When SiH3CH3* → CH3* + SiH3* on TaSi2(10-12) with Si termination and a CH3O precoverage of 7.9 per nm² (in-plane cell area 1.53 nm²) is calculated with harmonic transition-state theory on optB88-vdW//rev-vdW-DF2 (remark: the same calculation in rev-vdW-DF2 missed its lab check on clean surfaces' barriers; the surface itself rearranges; the layer rearranges into a lower form than its reference; an adsorbed state may be short-lived; it may split as it lands; the layer has a lower arrangement that the search missed; the barrier may be too high, as the path starts above the reactants' lowest state; counts from the reactant's rearranged layer; the top may be too high, as its layer is in a higher form than the reactant's; the search may have missed a lower arrangement of the layer; may include a further rebuilding of the surface), the log10 k_f(200 °C) in s⁻¹ is -29.2, the log10 k_f(300 °C) in s⁻¹ is -22.3 and the log10 k_f(400 °C) in s⁻¹ is -17.5.
We ran TASK on O on N's site with added H near the interface of Al2SiO5 on GaN(0001) (4.1 Å deep in GaN, interface 1, Ga-face (0001) GaN/Al2SiO5) (remark: one site in one model; a metastable level in HSE06; the same calculation in HSE06 missed its lab check) and found that its +1/0 CTL relative to the GaN VBM is 0.65 eV.
When the V_Al–S complex in Al3Ru2 (No. 139) (most stable Al vacancy site, S with 4 Ru and 5 Al neighbors) is calculated with PBEsol on rescaled r²SCAN geometries (remark: not checked against measurements), the interstitial S–vacancy binding energy without zero-point correction (positive = attractive) is 4.80 eV and the energy released when the vacancy captures an interstitial S atom (positive if exothermic, with r²SCAN zero-point correction) is 4.82 eV.
We ran DFT (r2SCAN) on the C_O-V_O associate in monoclinic HfO2 (No. 14) (O sites: CN = 4 to Hf, d_avg = 2.20 Å, and CN = 4 to Hf, d_avg = 2.20 Å, M = 1 μB (q = -1), 0 μB (q = -2), metastable at q = -1) (remark: such energies were too low in their lab check) and found that its vertical emission energy for radiative electron capture at charge state -1 is 0.15 eV and its Franck-Condon photoionization energy for electron release from charge -2 is 1.81 eV.
We ran G0W0@ωB97X-D3(BJ)//ωB97X-D3(BJ) on gaseous SnH2(OH)2 (name: dihydridodihydroxotin) (remark: not checked against measurements) and found that its electron binding energy of occupied level 8, numbered downward from the highest with degenerate levels taken together is 18.2 eV and its electron binding energy of occupied level 9, numbered downward from the highest with degenerate levels taken together is 30.3 eV.
When the reaction Zr(N(CH3)2)3(Cp)* → Zr(N(CH3)2)3* + (Cp)* on Si-terminated ZrSi2(021) (axes c < a < b) is calculated with harmonic transition-state theory on r²SCAN+rVV10//rev-vdW-DF2 (remark: the same calculation in rev-vdW-DF2 missed its lab check on barriers; the path may rise further; only an estimate, as no saddle converged), the log10 k_f(200 °C) in s⁻¹ is 3.5, the log10 k_f(300 °C) in s⁻¹ is 5.4, the log10 k_f(400 °C) in s⁻¹ is 6.7, the log10 k_b (s⁻¹ per site, unit coverages) at 300 °C is -0.4 and the log10 of the reaction probability per incident gas molecule at 300 °C is -2.7.
When an O atom (of a hydroxyl; neighbours Zn at 2.01 Å (which has 4 O), In at 2.21 Å (6 O), In at 2.22 Å (6 O); H at 0.984 Å; 0.98 Å from the defect) at interstitial H (charge +1; as a hydroxyl; nearest metals Zn at 2.4 Å, Ga at 2.5 Å, In at 2.7 Å, In at 2.7 Å and In at 3.0 Å) in amorphous In-Ga-Zn oxide (In:Ga:Zn = 5:1:6) is calculated with LAK ΔSCF on r²SCAN geometries (remark: a learned potential made the glass; includes a lasting rearrangement of the glass; without the cell's charged background, about 0.2 eV higher per unit of positive charge), the ΔBE(O 1s) relative to the O mean in the defect-free film is 1.99 eV.
We ran RPBE//rev-vdW-DF2 on the reaction SiH3CH3* → CH3* + SiH3* on Si-terminated IrSi(011) (axes b < a < c) precovered with 7.6 Si per nm² (in-plane cell area 1.57 nm²) (remark: the surface itself rearranges) and found that its reverse reaction barrier with respect to separately adsorbed products is 2.50 eV and its TS energy vs. gas-phase reactant is 1.85 eV.
We ran r²SCAN+rVV10 on the polar Pca2₁ phase of HfO2 with 3.12 cat.% Sr and 3.12 cat.% Mo (cell relaxed to zero stress, single Hf30SrMoO64 SQS, all units switched together via the tetragonal structure) and found that its transition-state cell volume normalised by the number of cation sites is 33.73 Å^3 and its computed band gap (at the transition state) is 2.46 eV.
We ran LAK on r²SCAN geometries on an O atom (bonded to 2 Ga; to 3 Ga without the defect; 1.53 Å from the defect) at interstitial H (charge +1; as a hydroxyl; nearest metals Ga at 2.3 Å, Ga at 2.5 Å, Ga at 2.5 Å, Ga at 2.9 Å and Zn at 3.0 Å) in amorphous multicomponent oxide with In, Ga and Zn cations in a mole ratio of 2:3:1 (remark: such values missed their lab check; a learned potential made the glass; includes a lasting rearrangement of the glass) and found that its ¹⁷O QCC (C_Q) is -4.27 MHz.
When the point defect Sc_Ni in AlNi (No. 221) (rich limits from the elemental reference phases or the onset of spontaneous vacancy formation, neglecting secondary compound phases) is calculated with optB86b-vdW on r²SCAN geometries (remark: not checked against measurements), the solution energy of Sc under Ni-rich conditions, relative to bulk Sc is 2.03 eV and the solution energy of Sc under Al-rich conditions, relative to bulk Sc is 0.96 eV.
We ran LAK on r²SCAN geometries on an In atom (neighbours O at 2.08, 2.08, 2.11, 2.12 and 2.24 Å; nearest metal Ga at 2.91 Å; 2.49 Å from the defect) at an O vacancy (charge +2; the missing O was bonded to 2 In and 1 Ga; nearest metals Ga at 2.2 Å, In at 2.5 Å, Ga at 2.5 Å, In at 2.9 Å and In at 3.5 Å) in amorphous InGaO_x (In/Ga = 1/2) (remark: such values missed their lab check, which had only other elements; a learned potential made the glass; the sign means little, as η is near 1) and found that its C_Q (e²qQ/h) of ¹¹⁵In is -204 MHz and its quadrupolar asymmetry is 0.92.